With RPBE, we obtain for Ir at the coincidence interface of Cu(111) with N-terminated TiN(111) (one solute atom per 0.66 nm², matched at 4:3 surface cells, rotated by 30°, TiN strained by -2.4% and -2.4%) (remark: not checked against measurements; an idealized interface, with no sites tried inside the TiN) a segregation energy from a substitutional site in bulk Cu (negative if bound) (most stable site) of -0.01 eV.

With HSE06 on r²SCAN geometries, we obtain for an O atom (bonded to 2 In and 2 Ga; 3.50 Å from the defect) at interstitial H (charge -1; as a hydroxyl; nearest metals In at 2.5 Å, In at 2.5 Å, Zn at 2.5 Å, In at 2.8 Å and In at 3.0 Å) in amorphous mixed oxide of indium, gallium and zinc in the atomic proportions 4:1:1 (remark: such values missed their lab check; a learned potential made the glass; metals trap two of the electrons, and in HSE06 such forms are almost never as stable as charge +1; includes a lasting rearrangement of the glass) a quadrupole coupling C_Q of ¹⁷O of -3.33 MHz.

With RPBE//rev-vdW-DF2, we obtain for the reaction Ru(EtCp)2* → Ru(EtCp)* + (EtCp)* on Al-terminated RuAl(100) precovered with 1.9 CH3CH(CH2)CH3 per nm² (1.61 nm² cell) (remark: the path may rise further; only an estimate, as no saddle converged; the reactant is unbound in this method, so this means little) an activation barrier from the adsorbed reactant of 3.66 eV.

Calculations on the reaction CH3* → CH2* + H* (decomposition of an adsorbed fragment; the group's H moves to a surface Si atom that is bonded to its site) at the two atoms of one dimer (Si-CH3 and bare Si) on otherwise H-covered 3C-SiC(001)-2×1 (1.52 nm² cell) with r²SCAN+rVV10 (remark: not checked against measurements) yield a reaction energy of 0.55 eV.

With r²SCAN+rVV10, we obtain for the band of the umbrella of GeH3 bonded to Ge (2 modes per cell) at the reacting site after the step Ge2H6(g) → GeH3* + GeH3* (at the two atoms of one dimer (bare Ge and bare Ge)) on otherwise H-covered Ge(001)-2×1 (2.6 nm² cell) (remark: not checked against measurements; the product may have lower forms) an infrared intensity (per cell, field normal to the surface) of 180 km/mol.

With r²SCAN+rVV10, we obtain for a single Ag adatom on bare CoSi2(111), ending in a Si-Co-Si trilayer a distance to the nearest Co atom (at the easiest hop's saddle) of 2.55 Å, a height above the clean surface's outermost atom (at the easiest hop's saddle) of 1.69 Å, a Bader charge (at the easiest hop's saddle) of 0.10 e and a magnitude of its Hirshfeld spin moment (at the easiest hop's saddle) of 0.00 μB.

Calculations on a C atom (bonded to 3 H and C; 2.5 Å above the adsorbate-free surface's top heavy atom) of intact adsorbed acetylacetone (enol) on hydroxylated m-HfO₂(001) at a bridging OH coverage of 7.6 nm⁻² (coverage = 0.95/nm2) with PBEsol ΔSCF on r²SCAN+rVV10 geometries (remark: not checked against measurements; at best metastable, as a reacted form is lower) yield a core-level C 1s binding-energy shift (relative to C bonded to 3 H and C in gaseous Hacac, 1.50 Å from its heavy neighbour) of -0.84 eV.

With HSE06-D3(BJ) on r²SCAN+rVV10 geometries, we obtain for a pair of identically oriented GaS monolayers stacked as AbbA BccB (in-plane lattice strained +4% along both axes, site letters run upward, cations lowercase and anions uppercase) (remark: not checked against measurements) an electrostatic potential step (vacuum above minus below) of 8.4 mV.

With RPBE//rev-vdW-DF2, we obtain for the elementary step Al(CH₃)₂Cl* → Al(CH₃)₂* + Cl* on the Al/Sc-terminated Al₃Sc(111) surface precovered by 2.5 Me-amd nm⁻² (2.03 nm² cell, Me-amd: N,N'-dimethylacetamidinate) an energy of the transition state relative to the gas-phase reactant of 1.27 eV.

Calculations on the band of the N-H stretch of weakly hydrogen-bonded NH bonded to two Si (one mode per cell) at the reacting site after the step N-H* + Hf(OMe)4 → N-Hf(OMe)3* + MeOH on β-Si₃N₄(0001) with surface densities of 6.0 nm⁻² for NH₂ and 6.0 nm⁻² for NH (cell area 1.5 nm²) with PBEsol (remark: not checked against measurements; the product may have lower forms; rough, from few k-points) yield an infrared intensity (per cell, summed over both in-plane directions) of 79 km/mol.

Calculations on the reaction Zn-O + H2 → Zn-H + H-O of one molecule with one Zn-O bond in a-ZnSnO₃ (attack at Zn in 5-fold O coordination, breaking a typical 2.06 Å bond to O, which has 2 Sn and 2 Zn nearest neighbors and bond angles of 104°, 109° and 110° with that bond) with PBE0-D3(BJ) on r²SCAN+rVV10 geometries (remark: the same calculation in r2SCAN+rVV10 missed its lab check on reaction energies; a learned potential made the glass; the search is unsure in glasses with a metal; reducing the cations instead may be far more favourable; the attacked bond doesn't fully break) yield a reaction energy (from the free gas and the empty glass, negative if favourable) of 1.53 eV.

With PBEsol, we obtain for a 3-atom Mn cluster on bare RuO2(110) (remark: the slab's magnetism may be an artefact; the same calculation in r2SCAN+rVV10 missed its lab check; reactions weren't searched for, so a lower one may exist) an energy of a form that breaks surface bonds, relative to the lowest intact form of -0.73 eV.

With r2SCAN, we obtain for a Zn atom (bonded to 4 O; 3.65 Å from the defect) at interstitial H (charge -1; as H on metal; nearest metals Zn at 1.7 Å, Zn at 1.8 Å, Zn at 1.9 Å, Ga at 3.5 Å and In at 3.5 Å) in amorphous In-Ga-Zn oxide (In:Ga:Zn = 2:1:3) (remark: such values missed their lab check; a learned potential made the glass; usually not the lowest form at this charge; includes a lasting rearrangement of the glass; the sign means little, as η is near 1) a quadrupole coupling C_Q of ⁶⁷Zn of -16.0 MHz and a field-gradient asymmetry η of 0.99.

With rev-vdW-DF2, we obtain for an adlayer of IrCp on Ir(100) (surface cell area 1.19 nm²) (remark: not checked against measurements; a forced packing, past saturation) a mean formation energy per adsorbate (5.0 per nm², against Ir(s), CH4(g) and H2(g)) of 5.74 eV.

With binary-encounter-Bethe (BEB) theory on G0W0 levels//ωB97X-D3(BJ), we obtain for gaseous CuCl(PF3) (name: chloro(trifluorophosphine)copper) (remark: not checked against measurements) a peak total electron-impact ionization cross section of 12.3 Å² and an electron energy at the peak of the ionization cross section of 106 eV.

With ωB97M-V/SMD//B3LYP-D4, we obtain for rupture of the silicon–oxygen bond of the low-k organosilicate model compound Si(OSiH₃)(CH₃)₂-OSiH₃ by the H₂F₃⁻ anion in an aqueous medium (extra explicit waters: 3, etchant: 1 M, mechanism: associative) (remark: this method missed its lab check; a lower path may exist) a gas-phase electronic part of the Gibbs energy barrier at 25 °C of -14.1 kJ/mol, a continuum solvation part of the Gibbs energy barrier at 25 °C of 22.5 kJ/mol, a zero-point part of the Gibbs energy barrier at 25 °C of 5.0 kJ/mol, a thermal enthalpy part of the Gibbs energy barrier at 25 °C of 3.5 kJ/mol and an entropic (-TΔS) part of the Gibbs energy barrier at 25 °C of 50.8 kJ/mol.